Calculated properties

Within PBEsol on HSE06 geometries, a defect pair of Y at the Hf position and In at the Hf position in m-hafnium oxide (charge -1, spin 1/2, about C1 symmetry, nucleus: O with 2 Hf at 2.14 to 2.18 Å, 1 In at 2.19 Å and 1 Y at 2.32 Å, 2.47 Å from the atom with the most spin) (remark: this charge is never the stable one; the sign means little, as η is near 1) is found to have a quadrupole coupling eQVzz/h of ¹⁷O of -1.84 MHz.

A defect pair of a Cu interstitial defect and Ga at the Al position in α-alumina in R$\bar{3}$c (charge +3, spin 1, about C1 symmetry, nucleus: O with 4 Al at 1.91 to 2.13 Å and 1 Cu at 1.92 Å, 1.92 Å from the atom with the most spin) was studied in r2SCAN on HSE06 geometries, where its quadrupole coupling eQVzz/h of ¹⁷O equals -3.29 MHz and its net spin on the atom (in its Voronoi cell) equals 0.158 electrons.

A defect pair of an O-site vacancy and Cu at the Zn position in zincite (zinc oxide) (charge 0, spin 1/2, about Cs symmetry, nucleus: O with 4 Zn at 1.97 to 2.01 Å, 3.12 Å from the atom with the most spin) was studied in r2SCAN on HSE06 geometries (remark: this charge is never the stable one; the sign means little, as η is near 1), where its quadrupole coupling eQVzz/h of ¹⁷O equals -0.92 MHz.

Within r2SCAN on HSE06 geometries, a defect pair of Sr at the Zr position and C at the O position in monoclinic zirconia in P2$_{1}$/c (charge -1, spin 1/2, on the O site with 3 Zr at a mean 2.09 Å, about C1 symmetry, nucleus: O with 3 Zr at 2.04 to 2.16 Å, 2.73 Å from the atom with the most spin) (remark: the sign means little, as η is near 1) is found to have a quadrupole coupling eQVzz/h of ¹⁷O of 0.38 MHz.

Within r2SCAN on HSE06 geometries, Sn on Mg's site in MgO in Fm-3m (charge +1, spin 1/2, about Oh symmetry, nucleus: O with 5 Mg at 2.07 to 2.16 Å and 1 Sn at 2.18 Å, 2.18 Å from the atom with the most spin, mean of 6 alike) (remark: this charge is never the stable one) is found to have a quadrupole coupling eQVzz/h of ¹⁷O of -1.66 MHz and a net spin on the atom (in its Voronoi cell) of 0.091 electrons.

A defect pair of Ga at the Ge position and Al at the Ge position in rutile germanium dioxide (charge 0, spin 1, about Cs symmetry, nucleus: O with 3 Ge at 1.89 to 1.90 Å, 4.91 Å from the atom with the most spin, mean of 2 alike) was studied in r2SCAN on HSE06 geometries, where its quadrupole coupling eQVzz/h of ¹⁷O equals 7.12 MHz and its net spin on the atom (in its Voronoi cell) equals 0.041 electrons.

A defect pair of a Si antisite on the Hf site and B at the Si position in zircon-type hafnium silicate (charge -2, spin 1/2, about Cs symmetry, nucleus: O with 1 Si at 1.60 Å and 1 Hf at 2.17 Å, 2.28 Å from the atom with the most spin) was studied in r2SCAN on HSE06 geometries, where its quadrupole coupling eQVzz/h of ¹⁷O equals 2.73 MHz and its net spin on the atom (in its Voronoi cell) equals 0.068 electrons.

Within r2SCAN on HSE06 geometries, a defect pair of an O-site vacancy and Y at the Hf position in ordered Hf$_{0.5}$Zr$_{0.5}$O$_{2}$ in Pc (polar orthorhombic phase, Hf and Zr in alternate (001) planes, charge 0, spin 1/2, on the O site with 2 Hf and 1 Zr at a mean 2.11 Å, about C1 symmetry, nucleus: O with 2 Zr at 2.08 to 2.19 Å, 1 Hf at 2.10 Å and 1 Y at 3.02 Å, 4.75 Å from the atom with the most spin) is found to have a quadrupole coupling eQVzz/h of ¹⁷O of -1.32 MHz and a net spin on the atom (in its Voronoi cell) of 0.039 electrons.

Al on Si's site next to interstitial Li in α-quartz SiO2 in P3221 (charge -1, spin 1/2, about C1 symmetry, nucleus: O with 2 Si at 1.60 to 1.63 Å, 3.34 Å from the atom with the most spin) was studied in r2SCAN on HSE06 geometries (remark: this charge is never the stable one), where its quadrupole coupling eQVzz/h of ¹⁷O equals -5.64 MHz and its net spin on the atom (in its Voronoi cell) equals 0.064 electrons.

A defect pair of Fe at the Ga position and Al at the Ga position in β-gallium oxide in C2/m (charge 0, spin 5/2, on the Ga site with 6 O at a mean 2.00 Å and the Ga site with 6 O at a mean 2.00 Å, about C1 symmetry, nucleus: O with 2 Ga at 1.83 to 1.95 Å and 1 Fe at 1.96 Å, 1.96 Å from the atom with the most spin) was studied in r2SCAN on HSE06 geometries, where its quadrupole coupling eQVzz/h of ¹⁷O equals 4.17 MHz and its net spin on the atom (in its Voronoi cell) equals 0.154 electrons.

Within r2SCAN on HSE06 geometries, Cr at the Ti position in anatase titanium dioxide (charge 0, spin 1, about C2v symmetry, nucleus: O with 1 Cr at 1.89 Å and 2 Ti at 1.95 to 1.99 Å, 1.89 Å from the atom with the most spin, mean of 2 alike) is found to have a quadrupole coupling eQVzz/h of ¹⁷O of -3.11 MHz and a net spin on the atom (in its Voronoi cell) of -0.005 electrons.

Within r2SCAN on HSE06 geometries, Cd at the Ti position in tetragonal strontium titanate (charge -1, spin 1/2, about C1 symmetry, nucleus: O with 2 Ti at 1.89 to 2.06 Å and 2 Sr at 2.72 to 2.74 Å, 2.69 Å from the atom with the most spin) (remark: this charge is never the stable one; some of the distortion may be the host's own; the sign means little, as η is near 1) is found to have a quadrupole coupling eQVzz/h of ¹⁷O of 1.09 MHz.

Within r2SCAN on HSE06 geometries, a defect pair of N at the O position and Ge at the Y position in cubic yttrium oxide (charge -1, spin 1/2, on the Y site with 6 O at a mean 2.28 Å, about C1 symmetry, nucleus: O with 1 Ge at 1.91 Å and 3 Y at 2.32 to 2.40 Å, 1.91 Å from the atom with the most spin) (remark: this charge is never the stable one) is found to have a quadrupole coupling eQVzz/h of ¹⁷O of -4.03 MHz and a net spin on the atom (in its Voronoi cell) of 0.078 electrons.

A defect pair of an O-site vacancy and F at the O position in zircon (ZrSiO$_{4}$) (charge 0, spin 1/2, about Cs symmetry, nucleus: O with 1 Si at 1.63 Å and 2 Zr at 2.14 to 2.26 Å, 3.05 Å from the atom with the most spin, mean of 2 alike) was studied in r2SCAN on HSE06 geometries (remark: this charge is never the stable one; the sign means little, as η is near 1), where its quadrupole coupling eQVzz/h of ¹⁷O equals -2.61 MHz.